First-principles data

amorphous SiO2 with 4.1 OH per nm², C atom (in a molecule with no bond to the surface; bonded to 3 H and C) of intact adsorbed BuSH, coverage 0.69 per nm² by HSE06 ΔSCF on r²SCAN+rVV10 geometries (remark: not checked against measurements; one small patch, and a learned potential made the glass; the surface is metastable, as it has a lower form) → core-level C 1s binding-energy shift (relative to C bonded to 3 H and C in gaseous BuSH) -1.12 eV